Calculated properties

Calculations on PtAgCu [P3m1] with HSE yield an electronic DOS in a window of about ±0.2 eV centered on the Fermi energy of 0.283 states/eV per atom and an average Fermi velocity of 10.74 10⁵ m/s.
With vdW-DF-cx, we obtain for the Ca-Mg-In compound CaMgIn [P4/nmm] an electronic DOS in a window of about ±0.2 eV centered on the Fermi energy of 0.461 states/eV per atom.
Calculations on the Ti-Mo-Pd compound Ti2MoPd [P4/mmm] with r²SCAN yield an electronic DOS in a window of about ±0.2 eV centered on the Fermi energy of 0.643 states/eV per atom and an average Fermi velocity of 3.559 10⁵ m/s.
Calculations on Hf2ZrC3 [I4/mmm] with r²SCAN yield an electronic DOS in a window of about ±0.2 eV centered on the Fermi energy of 0.120 states/eV per atom, a free-carrier plasma energy averaged over all directions of 3.344 eV, an unscreened plasma energy in the basal plane of 3.307 eV, an intraband plasma energy for polarisation parallel to the c axis of 3.417 eV, an orientationally averaged ρλ figure of merit of 31.03 10⁻¹⁶ Ω m² and a basal-plane ρλ of 32.07 10⁻¹⁶ Ω m².
With HSE, we obtain for LaRh2B2O [I4/mmm] (+1.5% shear strain between [110] and [001]) an electronic DOS in a window of about ±0.2 eV centered on the Fermi energy of 0.278 states/eV per atom, a strain energy E_s of 0.810 meV/atom and a shear stress σ_s of 1.419 GPa.
Calculations on TiFeNiAl [F-43m] (+1.5% biaxial strain in the (001) plane) with LDA yield an electronic DOS in a window of about ±0.2 eV centered on the Fermi energy of 0.772 states/eV per atom, an average Fermi velocity of 2.841 10⁵ m/s, a largest on-site spin moment of 0.000 μ_B, a strain energy E_s of 2.735 meV/atom, a mean in-plane stress σ_∥ (positive = tensile) of 2.864 GPa and a spin polarisation of the electronic states near the Fermi level of 0.52 %.
With r²SCAN+SOC, we obtain for the Rh-Cu compound RhCu5 [R32] an electronic DOS in a window of about ±0.2 eV centered on the Fermi energy of 0.434 states/eV per atom.
Calculations on Ba2ScZrO6 (barium scandium zirconium oxide) [Fm-3m] with GGA-PBEsol yield an electronic DOS in a window of about ±0.2 eV centered on the Fermi energy of 0.722 states/eV per atom.